Computed values

rock-salt hafnium carbide by RPBE => V/N 12.7 Å3/atom
HfMoN2 (P-3m1), -3% biaxial strain in the (0001) plane by DFT-PBE => V/N 10.5 Å3/atom